Simulation summary

Ti3CN2 (P-3m1) | PET-MAD-S 1.6 (machine-learned potential) | enthalpy of formation: -1.71 eV/atom
MoSeTe (P3m1), sheet, 1 layer | DFT (LDA) | energy of cleavage: 0.26 J/m2
lanthanum lutetium oxide (P3m1), point defect Hf_Lu (site 2 of 3), 16.7% Hf | DFT-PBEsol | a-axis lattice constant: 3.737 Å | c-axis lattice parameter: 17.48 Å | average nearest-neighbor distance at the 4-coordinate dopant site: 2.148 Å | volumetric strain based on volume per atom: -1.108 %
NbMoSe3Te (P3m1), Fe substituting for Nb, 1 in 4 | r²SCAN+rVV10 | electronic DOS in a window of about ±0.4 eV centered on the Fermi energy: 0.236 states/eV per atom
galena (lead sulfide), (001) facet, 12.0 Å film | DFT-PBE | calculated band gap: 1.36 eV [measured: bulk PbS (galena, Fm-3m): band gap 0.4 eV]
MgAgAs-type ScAuSn(110), 9.2 Å film | DFT-HSE06 | calculated Eg (direct): 0.178 eV
Ga3NPAs (Cm) | DFT-PBEsol | electronic DOS in a window of about ±0.4 eV centered on the Fermi energy: 0.033 states/eV per atom
Ce2O3 (P-3m1), (0001) surface, 11.9 Å film | SevenNet-l3i5 (machine-learned potential) | surface energy γ: 0.66 J/m2
HfZrS2Se2 (Cm), 2D slab, 2 layers | DFT-r2SCAN (remark: doubtful) | CBM effective mass: 0.42 m_e
ordered Zr0.25Ti0.75O2 (P2/m), point defect Vac_O^0 (site 2 of 4), 48-atom cell | DFT-r2SCAN | calculated largest gap near EF: 2.385 eV | calculated E_LUMO − E_HOMO: 0.052 eV
MnBi2Se2Te2 (R3m) | vdW-DF | largest on-site spin moment: 4.489 μ_B
Hf2CN (R-3m), point defect Vac_N^0, 28-atom cell, from the pure elements | DFT-PBEsol | formation enthalpy: 3.43 eV
PtPdSi2 (Pmn21), (010) surface, 5.5 Å film | vdW-DF | work function: 4.90 eV
TaNb2VC3 (R3m), point defect Va_Ta^0, 28-atom cell | DFT-PBE | average outward relaxation of the first-neighbor shell around the defect: 0.049 Å | largest host-atom relaxation distance: 0.098 Å
In2GaAlP4 (Cm) | DFT-r2SCAN | mean atomic volume: 22.9 Å^3/atom
beta-indium monoselenide (P63/mmc), point defect In_Se^0, 32-atom cell | r²SCAN+D3(BJ) | average outward relaxation of the first-neighbor shell around the defect: -0.066 Å | largest host-atom relaxation distance: 0.074 Å